Crystal, Space group, Method, Mass per unit volume [g cm⁻³], Energy relative to the most stable decomposition products [meV per atom], Cohesive energy [eV/atom], DOS(EF) [per eV per atom]
Mn2Pd4BiSb, R-3m, PBE, 10.23, 104, 3.71, 0.41